aqueous conversion of [Cu(C2H7NO)(H2O)2]⁺ (T-shaped, singlet, ligand bound by 1 amine N, protonated at alcohol O) to [Cu(C2H7NO)(H2O)3]⁺ (seesaw, singlet, ligand bound by 1 amine N, protonated at alcohol O), balanced by liquid water; ligand, in any protonation state: ethanolamine | LC-ωPBE-D3(BJ)/SMD//B3LYP-D4 with no outer waters (remark: not checked against measurements) | standard Gibbs energy change at 25 °C: 15.6 kJ/mol
aqueous conversion of [Zn(HCO3)(OH)(H2O)4] (octahedral, singlet, ligand bound by 1 O, protonated at O) to [Zn(HCO3)(OH)(H2O)3] (trigonal bipyramidal, singlet, ligand bound by 1 O, protonated at O), balanced by liquid water; ligand, in any protonation state: carbonate | ωB97M-V/SMD//B3LYP-D4 with 12 explicit outer waters and a learned potential's vibrations (remark: not checked against measurements; unsure by about 10 kJ/mol) | standard Gibbs energy change at 25 °C: 1.0 kJ/mol
aqueous conversion of [Pb(HO2)(H2O2)(OH)] (distorted trigonal pyramidal, singlet, ligand bound by 1 O and 1 OH, protonated at O ×2 and coordinated O) to [Pb(HO2)2(H2O)2] (seesaw, singlet, ligand bound by 2 O, protonated at O ×2), balanced by liquid water; ligand, in any protonation state: peroxide | ωB97M-V/SMD//B3LYP-D4 with no outer waters (remark: not checked against measurements) | standard Gibbs energy change at 25 °C: 10.4 kJ/mol
aqueous conversion of [ZnCl2(H2O)2] (tetrahedral, singlet) to [ZnCl2(H2O)4] (octahedral, singlet), balanced by liquid water | ωB97M-V/SMD//B3LYP-D4 with no outer waters (remark: not checked against measurements) | standard Gibbs energy change at 25 °C: 21.3 kJ/mol
conversion of singlet octahedral [CdCl(OH)(H$_2$O)$_4$] to singlet trigonal bipyramidal [CdCl(OH)(H$_2$O)$_3$] in aqueous solution, balanced by liquid water | ωB97M-V/SMD//B3LYP-D4 with 12 explicit outer waters and a learned potential's vibrations (remark: not checked against measurements; unsure by about 10 kJ/mol) | standard Gibbs energy change at 25 °C: 4.0 kJ/mol
aqueous conversion of [Al(C3H2O4)(OH)(H2O)3] (octahedral, singlet, ligand bound by 2 carboxyl O) to [Al(C3H2O4)(OH)(H2O)2] (trigonal bipyramidal, singlet, ligand bound by 2 carboxyl O), balanced by liquid water; ligand, in any protonation state: malonate | r2SCAN-D4/SMD//B3LYP-D4 with no outer waters (remark: not checked against measurements) | standard Gibbs energy change at 25 °C: 9.0 kJ/mol
the aqueous conversion of [Ga(C2H4NO2)(H2O)4]²⁺ (octahedral, singlet, ligand bound by 1 O on N and 1 carbonyl O, protonated at amide N) to [Ga(C2H5NO2)(OH)(H2O)4]²⁺ (octahedral, singlet, ligand bound by 1 carbonyl O, protonated at O on N and amide N), balanced by liquid water; ligand, in any protonation state: acetohydroxamate | PBE0-D3(BJ)/SMD//B3LYP-D4 with no outer waters (remark: not checked against measurements) | standard Gibbs energy change at 25 °C: 29.8 kJ/mol
the aqueous conversion of [Si(H2SiO4)(H3SiO4)(OH)2]⁻ (tetrahedral, singlet, ligand bound by 2 O, protonated at O ×5) to [Si(H3SiO4)2(OH)3]⁻ (trigonal bipyramidal, singlet, ligand bound by 2 O, protonated at O ×6), balanced by liquid water; ligand, in any protonation state: silicate | ωB97M-V/SMD//B3LYP-D4 with no outer waters (remark: not checked against measurements) | standard Gibbs energy change at 25 °C: 31.9 kJ/mol
aqueous conversion of [Fe(OH)2(H2O)3] (distorted trigonal bipyramidal, quintet) to [Fe(OH)2(H2O)2] (tetrahedral, quintet), balanced by liquid water | LC-ωPBE-D3(BJ)/SMD//B3LYP-D4 with no outer waters (remark: not checked against measurements) | standard Gibbs energy change at 25 °C: -9.0 kJ/mol
aqueous conversion of [Ag(NO3)(H2O)3] (distorted tetrahedral, singlet, ligand bound by 1 O) to [Ag(NO3)(H2O)2] (seesaw, singlet, ligand bound by 2 O), balanced by liquid water; ligand, in any protonation state: nitrate | PBE0-D3(BJ)/SMD//B3LYP-D4 with no outer waters (remark: not checked against measurements) | standard Gibbs energy change at 25 °C: -8.4 kJ/mol
aqueous conversion of [Cd(H3SiO4)(H2O)5]⁺ (octahedral, singlet, ligand bound by 1 O, protonated at O ×3) to [Cd(H3SiO4)(H2O)4]⁺ (trigonal bipyramidal, singlet, ligand bound by 1 O, protonated at O ×3), balanced by liquid water; ligand, in any protonation state: silicate | LC-ωPBE-D3(BJ)/SMD//B3LYP-D4 with no outer waters (remark: not checked against measurements) | standard Gibbs energy change at 25 °C: 3.2 kJ/mol
aqueous conversion of [MoO(OH)2(H2O)3]⁺ (distorted octahedral, doublet) to [MoO(OH)2(H2O)2]⁺ (square pyramidal, doublet), balanced by liquid water | PBE0-D3(BJ)/SMD//B3LYP-D4 with no outer waters (remark: not checked against measurements) | standard Gibbs energy change at 25 °C: 6.5 kJ/mol
aqueous conversion of [Cu(C6H15NO3)(H2O)]⁺ (roughly tetrahedral, singlet, ligand bound by 2 alcohol OH and 1 amine N, protonated at alcohol O and coordinated alcohol O ×2) to [Cu(C6H15NO3)]⁺ (tetrahedral, singlet, ligand bound by 3 alcohol OH and 1 amine N, protonated at coordinated alcohol O ×3), balanced by liquid water; ligand, in any protonation state: triethanolamine | r2SCAN-D4/SMD//B3LYP-D4 with no outer waters (remark: not checked against measurements) | standard Gibbs energy change at 25 °C: 22.4 kJ/mol
the aqueous conversion of [Zn(HPO4)(H2O)5] (octahedral, singlet, ligand bound by 1 phosphoryl O, protonated at phosphoryl O) to [Zn(HPO4)(H2O)3] (tetrahedral, singlet, ligand bound by 1 phosphoryl O, protonated at phosphoryl O), balanced by liquid water; ligand, in any protonation state: phosphate | r2SCAN-D4/SMD//B3LYP-D4 with no outer waters (remark: not checked against measurements) | standard Gibbs energy change at 25 °C: 27.2 kJ/mol
aqueous conversion of [Zn(C3H4N2)(OH)(H2O)3]⁺ (trigonal bipyramidal, singlet, ligand bound by 1 ring N, protonated at ring N) to [Zn(C3H3N2)(H2O)5]⁺ (octahedral, singlet, ligand bound by 1 ring N), balanced by liquid water; ligand, in any protonation state: pyrazole | ωB97M-V/SMD//B3LYP-D4 with no outer waters (remark: not checked against measurements) | standard Gibbs energy change at 25 °C: 8.4 kJ/mol
the aqueous conversion of [In(NO3)3(H2O)3] (octahedral, singlet, ligand bound by 3 O) to [In(NO3)3(H2O)4] (capped trigonal prismatic, singlet, ligand bound by 3 O), balanced by liquid water; ligand, in any protonation state: nitrate | r2SCAN-D4/SMD//B3LYP-D4 with no outer waters (remark: not checked against measurements) | standard Gibbs energy change at 25 °C: 16.6 kJ/mol
aqueous conversion of [Co(C2H6O7P2)(H2O)4]⁺ (octahedral, singlet, ligand bound by 2 phosphoryl O, protonated at alcohol O and phosphoryl O ×2) to [Co(C2H6O7P2)(H2O)3]⁺ (octahedral, quintet, ligand bound by 1 alcohol O and 2 phosphoryl O, protonated at phosphoryl O ×3), balanced by liquid water; ligand, in any protonation state: 1-hydroxyethane-1,1-diphosphonate | LC-ωPBE-D3(BJ)/SMD//B3LYP-D4 with no outer waters (remark: not checked against measurements) | standard Gibbs energy change at 25 °C: 7.1 kJ/mol
aqueous conversion of [Ga(C2H8N2)(H2O)4]³⁺ (octahedral, singlet, ligand bound by 2 amine N) to [Ga(C2H9N2)(OH)(H2O)4]³⁺ (octahedral, singlet, ligand bound by 1 amine N, protonated at amine N), balanced by liquid water; ligand, in any protonation state: ethylenediamine | r2SCAN-D4/SMD//B3LYP-D4 with no outer waters (remark: not checked against measurements) | standard Gibbs energy change at 25 °C: 3.0 kJ/mol
aqueous conversion of [Mn(NH3)3(H2O)3]²⁺ (octahedral, sextet) to [Mn(NH3)3(H2O)2]²⁺ (trigonal bipyramidal, sextet), balanced by liquid water | LC-ωPBE-D3(BJ)/SMD//B3LYP-D4 with no outer waters (remark: not checked against measurements) | standard Gibbs energy change at 25 °C: 4.9 kJ/mol
aqueous conversion of [Ti(CH3O3S)(OH)3(H2O)2] (distorted octahedral, singlet, ligand bound by 1 sulfuryl O) to [Ti(CH3O3S)(OH)3(H2O)] (trigonal bipyramidal, singlet, ligand bound by 1 sulfuryl O), balanced by liquid water; ligand, in any protonation state: methanesulfonate | r2SCAN-D4/SMD//B3LYP-D4 with no outer waters (remark: not checked against measurements) | standard Gibbs energy change at 25 °C: 14.0 kJ/mol
aqueous conversion of [Zr(C3H2O4)(OH)2(H2O)4] (dodecahedral, singlet, ligand bound by 2 carboxyl O) to [Zr(C3H2O4)(OH)2(H2O)2] (octahedral, singlet, ligand bound by 2 carboxyl O), balanced by liquid water; ligand, in any protonation state: malonate | ωB97M-V/SMD//B3LYP-D4 with 12 explicit outer waters and a learned potential's vibrations (remark: not checked against measurements; unsure by about 10 kJ/mol) | standard Gibbs energy change at 25 °C: 4.0 kJ/mol
aqueous conversion of [Ta(CHO2)(OH)4(H2O)] (distorted octahedral, singlet, ligand bound by 1 carboxyl O) to [Ta(CHO2)(OH)4] (octahedral, singlet, ligand bound by 2 carboxyl O), balanced by liquid water; ligand, in any protonation state: formate | LC-ωPBE-D3(BJ)/SMD//B3LYP-D4 with no outer waters (remark: not checked against measurements) | standard Gibbs energy change at 25 °C: 11.8 kJ/mol
aqueous conversion of [Zn(C2H2N3)(H2O)5]⁺ (octahedral, singlet, ligand bound by 1 ring N) to [Zn(C2H3N3)(OH)(H2O)2]⁺ (tetrahedral, singlet, ligand bound by 1 ring N, protonated at ring N), balanced by liquid water; ligand, in any protonation state: 1,2,4-triazole | PBE0-D3(BJ)/SMD//B3LYP-D4 with no outer waters (remark: not checked against measurements) | standard Gibbs energy change at 25 °C: -1.1 kJ/mol
the aqueous conversion of [CoCl2(OH)(H2O)3] (octahedral, singlet) to [CoCl2(OH)(H2O)2] (trigonal bipyramidal, quintet), balanced by liquid water | PBE0-D3(BJ)/SMD//B3LYP-D4 with no outer waters (remark: not checked against measurements; a closed shell was kept, though an open one is lower) | standard Gibbs energy change at 25 °C: -52.4 kJ/mol